Computed values

| Formula | Symmetry | Method | Directional harmonic mean hole mass ⟨1/m<sub>h</sub>*⟩⁻¹ [m0] |
|---|---|---|---|
| BaAl<sub>2</sub>HfO<sub>6</sub> | #44 | RPBE | 1.270 |